First-principles data

Compound; Case; Method; Remark; Result
adsorbed Re cluster of size n = 4 on Cu(111); no chemical reaction with the support; RPBE; the same calculation in r2SCAN+rVV10 missed its lab check; energy of the heaped or upright form relative to the flat-lying form 1.31 eV
(001)-oriented polar orthorhombic HfO2 (space group Pca2_1) between short-circuited titanium-terminated TiN(111) electrodes; 8 cation planes thick, rock-salt TiN strained to fit the film, abrupt single-domain model, polarization counted from cubic fluorite, with 1/2 O removed and 1/2 N added for each outermost cation at its top interface, polarized away from the top interface, at the interface that the polarization points away from; r2SCAN+rVV10; not checked against measurements; "area-normalised count of contacts from film oxygen to electrode titanium 11.5 per nm²; minimum distance between O in the film and Ti in the electrode 2.07 Å; mean contact distance between the film's oxygen and the electrode's titanium atoms 2.13 Å; area-normalised count of contacts from film nitrogen to electrode titanium 11.5 per nm²; minimum distance between N in the film and Ti in the electrode 2.09 Å; mean contact distance between the film's nitrogen and the electrode's titanium atoms 2.11 Å"